At the SCAN+rVV10 level, Cd at the Tl position (CdTl) in TlAgFr$_2$I$_6$ (Fm$\bar{3}$m, no. 225) (substituted fraction x = 1/4) (remark: doubtful: it includes the strain energy of another functional's geometry) shows a substitution energy of -0.27 eV.
At the DFT-PBEsol level, a neutral missing O atom (VO) (4-fold site) in RuK$_4$N$_6$O$_{12}$ (R$\bar{3}$, no. 148) (cell size N$_{atoms}$ = 46) (remark: doubtful) shows a computed widest gap near the Fermi level of 1.221 eV.
According to SevenNet-0 (machine-learned potential), TiTaW (P3m1) has a formation energy of -0.16 eV/atom.
According to DFT (r2SCAN), Cu$_6$Ag$_6$Ru$_3$Co (Pm, no. 6) (remark: doubtful) has an energy of mixing from Co2Ag3Cu3 and Ru2Ag3Cu3 in the R-3m structure of -11.18 meV/atom.
According to DFT (r2SCAN), TlHgRbCl$_6$ (P312, no. 149) has a lattice constant a of 6.861 Å and a lattice constant c of 7.262 Å.
According to HISS, neutral antisite Sr on the Pt sublattice (SrPt) in ZnPtSrBa (R3m, no. 160) (cell size N$_{atoms}$ = 28) has a density of states within about 0.4 eV of the Fermi level of 0.656 states/eV per atom.
According to HSE12s, ZrTaCSn(11$\bar{2}$0) (P$\bar{3}$m1, no. 164) (slab thickness = 8.2 Å) has a density of states within about 0.2 eV of the Fermi level of 0.383 states/eV per atom.
According to r²SCAN+rVV10, a neutral missing Ti atom (VTi) (site 5 of 5) in Nb$_2$Ti$_5$C$_6$N (P1, no. 1) (pure-element reservoirs, 28-atom supercell) has a formation energy of 7.18 eV.
According to DFT-PBEsol, a neutral Cu vacancy (next to 12 Cu) in AgCu9 (P4/m) (30-atom cell) has a density of states within about 0.4 eV of the Fermi level of 0.292 states/eV per atom.
At the PET-OMAD-S (machine-learned potential) level, GaRhLa (P6$_3$/mmc, no. 194) (remark: doubtful: it relaxed to a cell whose proportions differ from the given one's by over 8%) shows an elastic constant C11 of 101.8 GPa, an elastic constant C12 of 144.9 GPa, an elastic constant C13 of 67.53 GPa, an elastic constant C33 of 63.27 GPa and an elastic constant C44 of 11.73 GPa.
According to HSE03, Al$_2$GaCa$_2$(010) (C2/m, no. 12) (slab thickness = 8.9 Å) (remark: doubtful: it includes the strain energy of another functional's geometry) has a surface energy of 0.90 J/m2.
At the DFT (r2SCAN) level, Zn$_2$CaRb$_2$Se$_4$ (C2/m, no. 12) shows an electron effective mass of 0.24 m_e.
At the MACE-MPA-0 (machine-learned potential) level, a neutral missing Ta atom (VTa) in Rh$_2$Ta (P6$_3$/mmc, no. 194) (rhodium-rich, 36 atoms/cell) shows a formation energy of -0.20 eV.
At the MACE-MPA-0 (machine-learned potential) level, SrFeRhP2 (I-4m2) shows a bulk modulus of 83 GPa.
According to hybrid DFT (HSE06), Hf at the Y position (HfY) (next to 8 Mg and 6 Y) in Y$_4$Mg$_5$Sr (P4/mmm, no. 123) (substituted fraction x = 1/16) has a density of states within about 0.4 eV of the Fermi level of 0.774 states/eV per atom.
According to hybrid DFT (HSE06), kesterite SnCu$_2$BeSe$_4$ has a computed widest gap near the Fermi level of 1.216 eV and a computed gap between filled and empty levels of 1.216 eV.
At the DFT-PBEsol level, neutral antisite Al on the Fe sublattice (AlFe) (next to 2 Al and 12 Fe) in AlFe$_8$ (I4/mmm, no. 139) (aluminum-rich, 27 atoms/cell) shows a formation energy of -0.46 eV.
According to DFT (r2SCAN), barium tellurate (P2$_1$/c, no. 14) has a computed widest gap near the Fermi level of 3.104 eV and a computed gap between filled and empty levels of 3.104 eV.
According to DFT-PBEsol, InLiK$_2$As$_2$ (Cmce, no. 64) has a computed band gap of 0.68 eV.
According to DFT (LDA), Ru$_4$WV$_5$ (P4/mmm, no. 123) has a computed band gap of 0.00 eV.
According to GAM, a 2D sheet of PtSn$_2$S$_6$ (C2/m, no. 12) (1 monolayer) has a computed band gap of 1.68 eV.
According to DFT-PBEsol, HfSrSb$_2$(11$\bar{2}$0) (R$\bar{3}$m, no. 166) (slab thickness = 4.2 Å) has an ionization potential of 4.31 eV.
According to DFT-PBEsol, a neutral B interstitial defect (B$_\text{i}$) in CuRh$_2$Nb (P4/mmm, no. 123) (pure-element reservoirs, 32-atom supercell) has a formation energy of 1.02 eV.
At the r²SCAN+rVV10 level, a neutral H interstitial in In6ReO12 (R-3) (38-atom cell, from the pure elements) (remark: doubtful: it includes the strain energy of another functional's geometry) shows a formation energy of -0.09 eV.